| Crystal | Space group | Case | Functional | Remark | Highest Γ-point phonon frequency [1/cm] |
|---|---|---|---|---|---|
| LaPtAl4Ge2 | R-3m, no. 166 | in the LaNiAl4Ge2 lattice | DFT (r2SCAN) | without LO-TO splitting | 336 |